Simulation summary

Crystal	Symmetry	Case	Theory	Remark	Result
BaV2F6	#162	(10-11) facet, slab thickness = 14.3 Å	HSE	not the ground state	average nearest-neighbor distance 2.125 Å; slab thickness d between the centres of the outermost atoms 13.21 Å; minimum interatomic distance 2.019 Å
Cs2MoOCl5	#107	(100) facet, slab thickness = 10.7 Å	r²SCAN+D3(BJ)	-	electron affinity (EA) 4.49 eV
CaAl4	#139	(100) facet, slab thickness = 4.3 Å	PBEsol+D4	-	surface energy γ 1.09 J/m^2
SrSiO3	Pm-3m	Hf substituting for Sr, 1 in 8	TM	-	calculated widest DOS gap near the Fermi level EF 1.945 eV; calculated HOMO-LUMO gap 0.000 eV
In6ReO12	#148	H_{i}⁰ defect, 38-atom host supercell	LDA	-	total spin moment ms of the cell 2.969 μ_B; largest local spin magnetic moment μ_spin 1.233 μ_B
MnCN2 (manganese carbodiimide)	#166	S_{N} defect, 1 of 16 replaced	HSE	doubtful	total spin moment ms of the cell 0.000 μ_B; largest local spin magnetic moment μ_spin 4.519 μ_B
CaPS3	-	Se_{P} defect in a sheet, 1 of 6 replaced	N12-SX	doubtful: the cell's symmetry or starting geometry may have kept it from a lower structure	VBM depth below vacuum 6.27 eV
ordered Hf0.5Ti0.5Zn	#123	Nb_{Ti} defect, 1 of 8 replaced	HSE	-	calculated HOMO-LUMO gap 0.000 eV
RbNaMgO2	#15	(001) facet, slab thickness = 9.3 Å	SevenNet-l3i5 (machine-learned potential)	-	surface energy γ 0.60 J/m^2
ScNiZn4	#51	Ta_{Sc} defect, 1 of 4 replaced	GGA-PBEsol	-	substitutional energy 1.65 eV
CaTl2Br4	#12	(100) facet, slab thickness = 18.3 Å	HISS	-	calculated band gap 4.58 eV
orthorhombic intermetallic TaIr	Pmma	bismuth atom occupying an iridium lattice site (site 2 of 2), 1/12 substitution	LDA	doubtful: it includes the strain energy of another functional's geometry	substitutional energy 3.44 eV